DFT (PBEsol) gives the band of the symmetric C-H stretch of CH3 bonded to N (2 modes per cell) at the reacting site after the step SiMe2(NMe2)2 → SiMe2(NMe2)* + NMe2* on pristine α-Al$_2$O$_3$(0001) (slab model with a cell area of 1.4 nm²) (remark: such values missed their lab check in r2SCAN+rVV10; other bonds also changed, which the equation doesn't show; the product may have lower forms) a mean harmonic wavenumber weighted by IR intensity of 2938 cm⁻¹. PBEsol (partly with r2SCAN force constants) + T-matrix and Boltzmann transport gives Ni on Ga's site in β-Ga2O3 (space group C2/m) (octahedral Ga site, charge +1, no free-carrier scattering, 1e20 defects/cm³) (remark: the same calculation in r2SCAN missed its lab check on dopants that give free carriers; the defect's scattering is probably a little low; the change in the bonds probably reaches beyond the atoms calculated) an avg. phonon-defect scattering rate (ΔIFC only, f = 1.5 THz) of 0.92 ns⁻¹, an avg. phonon-defect scattering rate (ΔIFC only, f = 2 THz) of 3.6 ns⁻¹, an avg. phonon-defect scattering rate (ΔIFC only, f = 3 THz) of 11 ns⁻¹, an avg. phonon-defect scattering rate (ΔIFC only, f = 4 THz) of 35 ns⁻¹ and an avg. phonon-defect scattering rate (ΔIFC only, f = 6 THz) of 68 ns⁻¹. PBEsol on HSE06 geometries predicts that Ti at the Al position neighboring Si at the Al position in w-AlN (charge +1, spin 1/2, about C1 symmetry, nucleus: Al with 4 N at 1.87 to 1.95 Å, 3.17 Å from the atom with the most spin) (remark: the sign means little, as η is near 1) has a ²⁷Al nuclear quadrupole coupling constant (NQCC) of 3.94 MHz. harmonic transition-state theory on r2SCAN+rVV10//rev-vdW-DF2 predicts that the reaction Al(MeCp)Cl2* → AlCl2* + (MeCp)* on Al-terminated D023-ZrAl3(110) (remark: the same calculation in rev-vdW-DF2 missed its lab check on barriers) has a log10 of the forward rate coefficient in s⁻¹ at 200 °C of 8.2, a log10 of the forward rate coefficient in s⁻¹ at 300 °C of 9.0, a log10 of the forward rate coefficient in s⁻¹ at 400 °C of 9.6, a log10(k$_{rev}$/s⁻¹) at 300 °C, per site at unit coverages of 9.4 and a common logarithm of the reaction probability per molecule striking the surface from the gas at 300 °C of 0.0.